Computed values

Q: What does DFT-PBEsol give for ordered Sr<sub>5</sub>Mg<sub>0.5</sub>Cd<sub>0.5</sub> [No. 139]?
A: The formation energy from the elements is -0.05 eV per atom.

Task: estimate the EV93 result for Ca2CdO3 [P-3m1].
Answer: calculated band gap 2.81 eV

Task: estimate the DFT (r2SCAN) result for CaZnOSe [No. 186] (at the lattice parameters of CaZnOS).
Answer: calculated band gap 3.01 eV

Task: estimate the DFT (r2SCAN) result for rocksaline MgMoN<sub>2</sub> ([0001] axis strained uniaxially by +1%) (remark: without LO-TO splitting).
Answer: highest Γ-point phonon frequency 784 cm-1

Task: estimate the DFT-PBEsol result for the zirconium niobium antimonide ZrNbSb [No. 139] (under biaxial strain of -1% in the (100) plane).
Answer: lowest ω<sub>opt</sub>(Γ) (< 0 if imaginary) 86.78 cm-1

Q: What does DFT (r2SCAN) give for BeZnGe<sub>2</sub>N<sub>4</sub> [No. 82] (at 3 gigapascals)?
A: The ΔV/V is -1.470 %.

Task: estimate the r2SCANh result for K<sub>4</sub>Na<sub>2</sub>PAs [No. 187].
Answer: calculated band gap 1.10 eV

Task: estimate the DFT (r2SCAN) result for the cobalt zinc telluride CoZn<sub>3</sub>Te<sub>4</sub> [No. 111].
Answer: polycrystalline transverse sound velocity 2.068 km/s and Debye temperature from elastic constants 226.0 K